At the r2SCAN level, HfCrGe (space group P-62m, hexagonal) shows a computed band gap Eg of 0.00 eV.